First-principles data

HSE06 run on CsNaZn2As2 (space group P4mm) finished: density = 4.526 g/cm³, mean distance to the nearest neighbour = 2.826 Å, lattice constant a = 4.251 Å, lattice constant c = 8.861 Å, mean distance from As to its 4 nearest neighbours = 2.609 Å
rev-vdW-DF2 run on BiSeI (space group P63mc) finished: shear modulus (Hill average) = 11.66 GPa, Young's modulus (Hill average) = 29.66 GPa, elastic constant C11 = 49.45 GPa, elastic constant C12 = 19.23 GPa, elastic constant C13 = 11.23 GPa, elastic constant C33 = 25.90 GPa
WC run on V2Ru3Ir3 (space group R-3m), superlattice with a 1 + 1 repeat finished: density of states within about 0.4 eV of the Fermi level = 0.843 states/eV per atom
GGA-PBEsol run on SiGeO4 (space group P21), 2 + 2 superlattice (remark: doubtful) finished: hole mass (harmonic mean over directions) = 2.728 m_e
LDA run on CaPbTl2Se2Br2 (space group R3m), superlattice with a 1 + 1 repeat (remark: doubtful: it includes the strain energy of another functional's geometry) finished: formation energy = -1.19 eV/atom
GGA-PBEsol run on GdYRu2Pd2 (space group Imm2), 1 + 1 superlattice finished: density = 10.32 g/cm³, mean distance to the nearest neighbour = 2.732 Å, lattice constant a = 5.043 Å, lattice constant b = 5.346 Å, lattice constant c = 7.888 Å, mean distance from Y to its 16 nearest neighbours = 3.157 Å
r²SCAN run on CaNi2GeSi (space group P4/nmm) finished: density of states within about 0.4 eV of the Fermi level = 0.542 states/eV per atom
r²SCAN run on Ti10VCr (space group P-62m), 1 + 1 superlattice finished: density = 4.753 g/cm³, mean distance to the nearest neighbour = 2.837 Å, lattice constant a = 5.050 Å, lattice constant c = 9.200 Å, mean distance from V to its 12 nearest neighbours = 2.870 Å, mean distance from Cr to its 12 nearest neighbours = 2.877 Å
r²SCAN run on Pd6CuAuIn2 (space group C2), superlattice with a 1 + 1 repeat finished: density of states within about 0.4 eV of the Fermi level = 0.378 states/eV per atom
HSE06 run on Mg3ZnSe2Te2 (space group Pmm2) finished: calculated band gap = 2.48 eV
r²SCAN run on IrTeF (space group P3m1) (remark: doubtful: it includes the strain energy of another functional's geometry) finished: formation energy = -0.76 eV/atom
r2SCAN+rVV10 run on ZrMoSe4 (space group Cm) (remark: doubtful: it includes the strain energy of another functional's geometry) finished: formation energy = -0.97 eV/atom